Crystal	Symmetry	Theory	Remark	top zone-centre optical mode [cm^-1]
MgY3C	#221	HSE06	without LO-TO splitting	260
Zr4RhCu	#65	MACE-MPA-0 (machine-learned potential)	without LO-TO splitting	197